First-principles data

HSE06+D3(BJ) gives a 2D sheet of HfZrSeTe₃ (Cm) (layer number N = 1) (remark: doubtful: it includes the strain energy of another functional's geometry) a formation energy of -0.9 eV/atom.
LDA gives the Ni₆In₂SnSb (112̄0) surface (P6̄m2) (d_slab = 8.3 Å) a work function of 4.9 eV.
r2SCAN+D3(BJ) gives Hg₂MnTcF₁₂ (C2/m) (remark: doubtful: the cells may be in different spin or electronic states, so their differences needn't come from the stated change) a calculated band gap of 1.1 eV.
r2SCAN+SOC gives neutral interstitial Zn in Ti₃Ir₂Zn₃ (P6̄2m) (24-atom supercell) a density of states within about 0.4 eV of the Fermi level of 0.510 states/eV per atom.
r2SCAN predicts that Ge substituting for Sb in Y₄SbAsSe₂ (P2/m) (1-in-4 replacement) has a substitution energy of 0.0 eV.
WC gives the Mg₂Cd₃STe₄ (010) surface (Cm) (d_slab = 6.7 Å) an electron affinity of 3.7 eV.
HSE06 predicts that a neutral Ti antisite on the Ge site in TiGeO₄ (Cmmm) (24-atom supercell) has a calculated widest gap near the Fermi level of 3.054 eV and a calculated gap between filled and empty levels of 3.054 eV.
PBEsol gives the (101̄0) surface of Ta₂C (tantalum hemicarbide) (P3̄1m) (d_slab = 7.8 Å) a work function of 3.6 eV.